According to ωB97M-V//ωB97X-D3(BJ), the gas-phase fragmentation of precursor ion SiF2(NCO)⁺ to product ion SiF2⁺ and neutral NCO (remark: not checked against measurements) has a dissociation energy at 0 K of 5.42 eV. According to ωB97M-V//ωB97X-D3(BJ), the gas-phase dissociation RhMe(CO)2⁺ → RhMe(CO) + CO⁺ (remark: not checked against measurements) has a dissociation energy at 0 K of 7.92 eV.